First-principles data

rev-vdW-DF2 run on α-cristobalite SiO2(101) with 4.9 single silanols per nm², band of the O-H stretch of weakly hydrogen-bonded OH bonded to Si (one mode per cell) at the reacting site after the step O-SiMe3* + AlMe2(OiPr) → O-AlMe(OiPr)* + SiMe4 (earlier: SiMe3(NMe2) binds at O-H and loses NMe2 as HNMe2), 1.6 nm² cell (remark: not checked against measurements; the product may have lower forms) finished: IIR per cell (E ⊥ surface) = 18 km/mol
rev-vdW-DF2 run on otherwise H-passivated (110) surface of Si, band of the Si-H stretch of SiH bonded to three Si (one mode per cell) beside the reacting site before the step SiH3CH3(g) → SiH2CH3* + H* (at two bonded surface atoms (bare Si and bare Si)), slab model with a cell area of 1.3 nm² (remark: not checked against measurements) finished: IIR per cell (E ⊥ surface) = 7.7 km/mol
GGA-PBEsol run on amorphous Si3N4 with 4.3 NH2/nm² and 4.3 NH/nm², band of the antisymmetric Si-N stretch of N bonded to three Si (mixed with the skeletal bend at Si bonded to four N and Si; one mode per cell) at the reacting site after the step N-H* + SiMe3(NMe2) → N-SiMe3* + HNMe2, slab model with a cell area of 1.2 nm² (remark: not checked against measurements; one small patch, and a learned potential made the glass; the product may have lower forms; rough, from few k-points) finished: per-cell infrared absorption intensity summed over x and y in the surface plane = 57 km/mol
r2SCAN+rVV10 run on adsorbate-free monoclinic HfO2(-111), band of the antisymmetric C-H stretch of CH3 bonded to N (the 2nd highest in wavenumber of 3 such; 2 modes per cell) at the reacting site after the step SiMe2(NMe2)2 → SiMe2(NMe2)* + NMe2*, slab model with a cell area of 1.3 nm² (remark: not checked against measurements; the product may have lower forms) finished: IIR per cell (E ⊥ surface) = 21 km/mol
r2SCAN+rVV10 run on amorphous InGaZnO4 slab bearing 6.9 OH per square nanometer of surface, band of the bend of OH bonded to Ga and In (one mode per cell) at the reacting site before the step O-H* + TiCl4 → O-TiCl3* + HCl, slab model with a cell area of 1.2 nm² (remark: not checked against measurements; one small patch, and a learned potential made the glass) finished: IIR per cell (E ⊥ surface) = 8.5 km/mol
GGA-PBEsol run on hydroxylated α-Al2O3(0001), with 15.3 bridging OH per nm², band of the bend of OH bonded to two Al and Hf (mixed with the bend of OH bonded to two Al; the lower in wavenumber of 2 such; 2 modes per cell) at the reacting site before the step O-H* + (O)2HfCl2* → (O)3HfCl* + HCl (earlier: HfCl4 binds at O-H and loses Cl as HCl, then the grafted group loses Cl as HCl to another O-H), 1.4 nm² cell (remark: not checked against measurements) finished: IIR per cell (E ⊥ surface) = 40 km/mol
r2SCAN+rVV10 run on clean (111) surface of copper, band of the in-plane vibration of H bonded to three Cu (the higher in wavenumber of 2 such; one mode per cell) at the reacting site after the step aniline → NHPh* + H* (aniline dissociates at a bond to H), slab model with a cell area of 0.9 nm² (remark: not checked against measurements; the product may have lower forms) finished: IIR per cell (E ⊥ surface) = 0.1 km/mol
GGA-PBEsol run on adsorbate-free Ge(100) with tilted dimers in a p(2×2) arrangement, band of the symmetric C-H stretch of CH3 bonded to N (the higher in wavenumber of 2 such; 2 modes per cell) at the reacting site after the step Hf(NEtMe)4 → Hf(NEtMe)3* + NEtMe*, slab model with a cell area of 1.3 nm² (remark: not checked against measurements; another conformer than in r2SCAN+rVV10; the product may have lower forms) finished: IIR per cell (E ⊥ surface) = 6.3 km/mol